UOsPN in P4/nmm, No. 129; DFT-r2SCAN; calculated band gap: 0.00 eV
K4Ti3O8 in R-3m; DFT-r2SCAN; calculated band gap: 3.20 eV
dirubidium telluride (Rb2Te) in P6222, No. 180; DFT-HSE06; calculated band gap: 1.66 eV; vs observed: Rb2Te (phase not stated): band gap 3.3 eV
germanium(II) fluoride (GeF2) in Pnma, No. 62; DFT-HSE06; calculated band gap: 5.47 eV